Simulation summary

Within DFT (PBE), ScInSiGeO₇ (P1) (biaxially strained by +2.4% in the (001) plane, cell otherwise fixed) is found to have an effective mass of electrons of 0.43 m0.
Hf₂ZrTiO₈ (I4̄2m) (+2% uniaxial deformation along [110]) was studied in DFT (PBEsol) (remark: doubtful: the result may have an error that comes from the set-up or the analysis), where its effective mass of electrons equals 2.76 m0.
Within GFN1-xTB (tight binding), GeSi₇C₈ (R3m) (-2% uniaxial deformation along [0001]) is found to have an effective mass of electrons of 0.61 m0.
Within mBJ, Hf₂GeO₆ (Immm) is found to have an effective mass of electrons of 0.74 m0.
Li₂TaNbO₆ (C2) was studied in revPBE (remark: doubtful), where its effective mass of electrons equals 4.69 m0.
MgCdZn2O4 (Amm2) was studied in PBEsol+D3(BJ), where its effective mass of electrons equals 0.17 m0.
CsKSnCl₆ (P4/nmm) was studied in DFT (PBEsol), where its effective mass of electrons equals 0.49 m0.
Within DFT (PBE), AlTaO4 (Pbcn) (-1% biaxial strain in the (100) plane) is found to have an effective mass of electrons of 0.91 m0.
Within SCAN, Ge₃Si₃N₈ (Pm) (+1.5% isotropic strain within the (001) plane) is found to have an effective mass of electrons of 0.34 m0.
Sn₂ZrHfO₆ (P4/mmm) was studied in DFT (PBE) (remark: doubtful), where its effective mass of electrons equals 0.25 m0.
Li₂CdSiO₄ (C2/m) was studied in DFT (PBE), where its effective mass of electrons equals 0.42 m0.
YLuSi2O7 (C2) was studied in DFT (r2SCAN), where its effective mass of electrons equals 0.51 m0.
Within DFT (PBE), ScAlIn₂O₆ (R3) (-3% uniaxial deformation along [0001]) is found to have an effective mass of electrons of 0.32 m0.
Within DFT (PBEsol), GeSi3 (P3m1) (at 0.5 GPa) (remark: doubtful: the gap is so narrow that the bands may be inverted) is found to have an effective mass of electrons of 0.27 m0.
K₂NaGaAs₂ (Ibam) was studied in DFT (PBEsol), where its effective mass of electrons equals 0.12 m0.
Zn₂In₃AlO₈ (R3̄m) was studied in DFT (PBEsol), where its effective mass of electrons equals 0.22 m0.
M'-type YTaO₄ (-1% isotropic strain within the (100) plane) was studied in TPSS, where its effective mass of electrons equals 1.69 m0.
Al₃GaO₆ (Cm) was studied in PBE+D3(BJ), where its effective mass of electrons equals 0.37 m0.
Within AM05, CdZn₅O₆ (Cm) (biaxially strained by +2.4% in the (100) plane, cell otherwise fixed) is found to have an effective mass of electrons of 0.12 m0.
Within DFT (PBE), Hf₂ZrO₆ (P3̄m1) is found to have an effective mass of electrons of 1.00 m0.
SnSi₃C₄ (Amm2) (uniaxial strain ∥ [100]: +1.6%, transverse dimensions constant) was studied in GFN1-xTB (tight binding), where its effective mass of electrons equals 0.42 m0.
YInN2 (Cm) (+3.6% biaxial strain in the (010) plane) was studied in DFT (PBEsol), where its effective mass of electrons equals 0.14 m0.
Al₄P₂AsSb (Pmm2) (P = 3 GPa) was studied in DFT (PBEsol), where its effective mass of electrons equals 0.26 m0.
LaPbAlTiO₆ (P4₂/mmc) was studied in AM05 (remark: doubtful), where its effective mass of electrons equals 1.31 m0.